When the Pt2Co (110) surface [I4/mmm, #139] (3.8 Å thick layer) is calculated with r2SCAN meta-GGA, the magnetization M is 1.06 Bohr magnetons per atom.